Q: What does r²SCAN+rVV10 give for the ligand transfer F* + CCl4 → Cl* + CFCl3, which hands Cl to a top Hf atom (originally bonded to 6 F) on amorphous-state HfF4 (1.39 nm² surface cell) (remark: one site of one small amorphous model)?
A: The length of the Cl–Hf bond formed in the reaction, in the product geometry is 2.32 Å.